With r2SCAN, we obtain for Mg2AlNb6C3 [Cm, no. 8] a mean distance from Mg to its 12 nearest neighbours of 3.078 Å and a mean distance from Al to its 12 nearest neighbours of 3.070 Å.